* α-cristobalite SiO2(101) with 4.9 single silanols per nm², surface O atom (bonded to Si, and to Si of the adsorbate; 0.4 Å below the adsorbate-free surface's top heavy atom) beside the adsorbed product of the step O-H* + Si(nPr)(OMe)3 → O-Si(nPr)(OMe)2* + MeOH, coverage 0.61 per nm²: r2SCAN on r2SCAN+rVV10 geometries (remark: the product may have lower forms) ground-state Bader charge of O -1.63 e, Bader atomic charge q(O) in the core-hole final state, hole charge counted -0.91 e